Calculated properties

compound	symmetry	case	experiment	method	remark	result
Na8Se3S	Pm-3m	-	-	PET-OMat-S (machine-learned potential)	-	volume 25.9 Å³ per atom
CuO	R3m	-	-	r²SCAN	-	lowest optical phonon at the zone centre (negative if imaginary) 55.85 cm⁻¹
Cd3Zn2STe4	Cm	-	-	HSE06	without LO-TO splitting	highest zone-center phonon 280 cm⁻¹
Cu2HfP2	P-3m1	at 8 GPa	-	optB88-vdW	-	density of states within about 0.2 eV of the Fermi level 0.121 states/eV per atom
Ga4CO4	I-4	+0.5% uniaxial strain along [110]	-	r²SCAN	without LO-TO splitting	highest zone-center phonon 774 cm⁻¹
Ga4Al3P4As3	R3m	-	-	r2SCAN+rVV10+SOC	-	hole mass (harmonic mean over directions) 0.261 m_e
LaCuS2	P3m1	at 2 GPa	-	GGA-PBEsol	-	static dielectric constant 15.1
GaNbO4	Cmcm	on the lattice of LuNbO4	-	HISS	-	calculated band gap 5.43 eV
Cu3S2	R32	-	-	LDA	-	Drude plasma energy (mean over directions) 2.788 eV; Drude plasma energy (in the basal plane) 2.979 eV; Drude plasma energy (along c) 2.362 eV; resistivity times mean free path, ρλ (mean over directions) 11.41 10⁻¹⁶ Ω m²; resistivity times mean free path, ρλ (in the basal plane) 9.978 10⁻¹⁶ Ω m²; resistivity times mean free path, ρλ (along c) 15.98 10⁻¹⁶ Ω m²
SrAgSi	P6_3/mmc	-	-	r2SCAN+SOC	-	formation energy -0.36 eV per atom
Zn3SeTe2	P3m1	-	-	Stillinger-Weber (force field)	-	volume 26.5 Å³ per atom
Hg8S6TeSe	Pm	-	-	PET-MAD-S 1.6 (machine-learned potential)	-	volume 27.6 Å³ per atom
Lu3S4	C2/m	-	-	BEEF-vdW	doubtful: it includes the strain energy of another functional's geometry	formation energy -2.05 eV per atom
GaAl3P2Bi2	R3m	-1.5% biaxial strain in the (0001) plane	-	GGA-PBEsol	-	volume 25.2 Å³ per atom
BaAgPO4	I-4	-	-	AM05	-	hole mass (harmonic mean over directions) 6.080 m_e
MoAs2	C2/m	at 20 GPa	-	r²SCAN	-	elastic Debye temperature 500.8 K
Cs2SiH6	Fm-3m	-	-	r²SCAN	-	hole mass (harmonic mean over directions) 2.032 m_e; shear modulus (Hill average) 8.73 GPa; Young's modulus (Hill average) 22.55 GPa; elastic constant C11 29.00 GPa; elastic constant C12 12.55 GPa
Hg2Pb2TeSe3	Fmm2	-	-	SCAN	doubtful: it includes the strain energy of another functional's geometry	formation energy -0.21 eV per atom
BeCN2	I-4m2	-	-	LDA	-	lowest optical phonon at the zone centre (negative if imaginary) 364.1 cm⁻¹; mean electronic relative permittivity 3.783; long-wavelength refractive index (mean over directions) 1.945; birefringence (extraordinary less ordinary index) 0.721
Mg5S4Te	I-4m2	+1% biaxial strain in the (001) plane	-	SG4	-	static dielectric constant 7.3
CdI2-type GeI2	P-3m1	-0.75% biaxial strain in the (0001) plane	unstrained GeI2 (CdI2 type, P-3m1): a = 4.245 Å	r2SCAN+rVV10	-	lattice constant a 4.192 Å; lattice constant c 6.930 Å; density 5.139 g/cm³; mean distance to the nearest neighbour 2.993 Å; shortest distance from Ge to its first shell of neighbours 2.993 Å; longest distance from Ge to its first shell of neighbours 2.993 Å
wurtzite CdO	P63mc	started as Cmc21	CdO (Fm-3m): optical gap = 2.2 eV	GGA-PBEsol	-	calculated band gap 0.00 eV
Sb3GaS4Te2	Cm	-	-	SOGGA	-	density of states within about 0.2 eV of the Fermi level 0.244 states/eV per atom
KBeAs	P-6m2	-	-	HSEsol	-	lowest optical phonon at the zone centre (negative if imaginary) 109.7 cm⁻¹